First-principles data

| crystal | space group | theory | magnetic moment per atom [μB/atom] |
|---|---|---|---|
| ilmenite-type ZnTiO3 | R-3 | r²SCAN+rVV10 | 0.00 |
| ordered AuGa0.5Al1.5 | R3m, rhombohedral | r2SCAN | 0.00 |